First-principles data

InGaZnO$_4$ in the amorphous state, Zn atom (bonded to 4 O; 3.23 Å from the defect) at an O vacancy (charge 0; the missing O was bonded to 1 In, 1 Ga and 2 Zn; nearest metals Ga at 1.8 Å, In at 2.3 Å, Zn at 2.5 Å, Zn at 2.5 Å and Zn at 3.2 Å) by HSE06 on r2SCAN geometries (remark: such values missed their lab check; a learned potential made the glass) → QCC C_Q for Zn-67 -17.0 MHz